Calculated properties

Crystal, Space group, System, Theory, Result
monoclinic Cu3MgSi4O12, P2_1, -, r²SCAN+U, D_calc 4.01 g/cm³; energy above the lowest-energy combination of other phases 31 meV per atom
tetragonal VCrNi2, I-4m2, -, r2SCAN, D_calc 7.76 g/cm³; energy above the lowest-energy combination of other phases 145 meV per atom; cohesive energy 4.39 eV/atom; total DOS at the Fermi energy 0.72 per eV per atom
monoclinic AgTiNbO5, Cm, -, r²SCAN+rVV10, D_calc 5.45 g/cm³; energy above the lowest-energy combination of other phases 43 meV per atom; cohesive energy 6.19 eV/atom
HfTi2O5, P63/mmc, -, r²SCAN+U, D_calc 5.97 g/cm³; energy above the lowest-energy combination of other phases 237 meV per atom
cubic LiCdBi, F-43m, -, r²SCAN+D4, D_calc 6.99 g/cm³; energy above the lowest-energy combination of other phases 46 meV per atom; total DOS at the Fermi energy 0.02 per eV per atom
triclinic Cu3ScO3, P-1, -, r²SCAN+rVV10, D_calc 5.28 g/cm³; energy above the lowest-energy combination of other phases 84 meV per atom; cohesive energy 5.25 eV/atom
BaGeO2(SO4), P21, -, r²SCAN+rVV10, D_calc 4.59 g/cm³; energy above the lowest-energy combination of other phases 80 meV per atom; cohesive energy 5.17 eV/atom
hexagonal MoP2, P6_3/mmc, spin-unpolarized, r²SCAN+rVV10, D_calc 5.35 g/cm³; cohesive energy 4.89 eV/atom
orthorhombic Te2S, Fdd2, -, r²SCAN+rVV10, D_calc 4.58 g/cm³; energy above the lowest-energy combination of other phases 107 meV per atom; cohesive energy 2.59 eV/atom
B20 MnGe, -, -, PBEsol, D_calc 8.26 g/cm³; energy above the lowest-energy combination of other phases -6 meV per atom; total DOS at the Fermi energy 0.68 per eV per atom
monoclinic NaAgSiF6, C2/m, -, r2SCAN, D_calc 3.71 g/cm³; energy above the lowest-energy combination of other phases 0 meV per atom; cohesive energy 4.45 eV/atom
orthorhombic SrTaCu2As3, P222_1, -, r²SCAN+rVV10, D_calc 7.02 g/cm³; energy above the lowest-energy combination of other phases 99 meV per atom; cohesive energy 4.51 eV/atom; total DOS at the Fermi energy 0.10 per eV per atom
monoclinic Ti2ReO6, P2_1/c, -, r²SCAN+U, D_calc 6.51 g/cm³
TiMoPt2, Pmma, -, r2SCAN, D_calc 14.57 g/cm³; energy above the lowest-energy combination of other phases 38 meV per atom; cohesive energy 6.12 eV/atom; total DOS at the Fermi energy 0.40 per eV per atom
orthorhombic Mn7Ir5, Pmmm, -, r2SCAN, D_calc 13.54 g/cm³; energy above the lowest-energy combination of other phases 2 meV per atom; cohesive energy 5.28 eV/atom; total DOS at the Fermi energy 0.45 per eV per atom
VCrGe2, C2/m, -, r2SCAN, D_calc 6.53 g/cm³; energy above the lowest-energy combination of other phases 61 meV per atom; cohesive energy 4.09 eV/atom; total DOS at the Fermi energy 0.37 per eV per atom
orthorhombic Ti2Ni3Bi3, Fddd, -, r²SCAN+rVV10, D_calc 9.67 g/cm³; energy above the lowest-energy combination of other phases 83 meV per atom; cohesive energy 4.25 eV/atom; total DOS at the Fermi energy 0.67 per eV per atom
triclinic Ca2Bi2(PO4)3Cl, P1, -, r²SCAN+rVV10, D_calc 4.77 g/cm³; cohesive energy 5.30 eV/atom
YTa3N6, P212121, -, r2SCAN, D_calc 9.70 g/cm³; energy above the lowest-energy combination of other phases 14 meV per atom; cohesive energy 7.09 eV/atom
ScInSb2, Pc, -, r²SCAN+rVV10, D_calc 5.64 g/cm³; energy above the lowest-energy combination of other phases 53 meV per atom; cohesive energy 3.73 eV/atom; total DOS at the Fermi energy 0.14 per eV per atom
monoclinic Ra4AcThMo2O12, P2/m, -, HSE06, D_calc 8.74 g/cm³; energy above the lowest-energy combination of other phases 26 meV per atom
trigonal PtMoS4, P312, -, r²SCAN+rVV10, D_calc 5.98 g/cm³; energy above the lowest-energy combination of other phases 25 meV per atom; cohesive energy 4.76 eV/atom
orthorhombic Li6MnO4, Pnma, -, r²SCAN+U, D_calc 2.63 g/cm³; energy above the lowest-energy combination of other phases 31 meV per atom
monoclinic AgHf2O3(BO3), Pc, -, r2SCAN, D_calc 8.58 g/cm³; energy above the lowest-energy combination of other phases 147 meV per atom; cohesive energy 6.69 eV/atom